Simulation summary

At the r²SCAN level, an ordered alloy with Bi on 1 of 16 Si sites in Si (Fd-3m) (neutral Si15Bi cell of symmetry F-43m, in shear on (111) along [11-2], other stresses relaxed) shows a normal strain εn across the shear plane at γ = 1.4% of 0.0 %, a normal strain εn across the shear plane at γ = 3.5% of 0.1 %, a normal strain εn across the shear plane at γ = 7% of 0.3 %, a normal strain εn across the shear plane at γ = 10.5% of 0.6 %, a normal strain εn across the shear plane at γ = 14% of 0.7 % and a normal strain εn across the shear plane at γ = 17.5% of 0.8 %.